Calculated properties

[PET-MAD-S 1.6 (machine-learned potential)] tetragonal RuRhPt2Al4 (P4mm), (110)-oriented surface, 8.7-Å-thick slab: γ_surf = 1.65 J/m2
[r2SCAN] tetragonal TiPd2Sn (I4/mmm), (100)-oriented surface, 4.3-Å-thick slab: average nearest-neighbor distance ⟨d_NN⟩ = 2.615 Å, distance between the top and bottom atomic planes of the slab = 2.696 Å, shortest interatomic distance = 2.566 Å
[BLYP] monoclinic InGa4AlSb6 (Cm), (010)-oriented surface, 19.6-Å-thick slab (remark: doubtful: it includes the strain energy of another functional's geometry): γ_surf = 0.21 J/m2
[r2SCAN] orthorhombic LuTaN2O (Pmc21), neutral vacancy on the N sublattice (site 1 of 3), 40-atom supercell: average outward relaxation of the first-neighbor shell around the defect = 0.036 Å, largest host-atom relaxation distance = 0.148 Å
[HSE06] tetragonal CaY8 (I4/mmm), (110)-oriented surface, 15.0-Å-thick slab: E_vac − E_F = 2.75 eV
[r²SCAN+rVV10] Mg2MnCl6, O substituting for Cl (next to 1 Mg and 2 Mn) in a sheet, 1 in 18 (remark: doubtful): ionization potential (IP) = 6.52 eV
[r2SCAN] tetragonal ordered ZnSe0.5Te0.5 (P-4m2), substitutional Cl impurity at the Se site, 1/8 substitution: ΔE_sub = 1.39 eV
[r²SCAN+rVV10] tetragonal MoNi2 (I4/mmm): calculated bandgap energy = 0.00 eV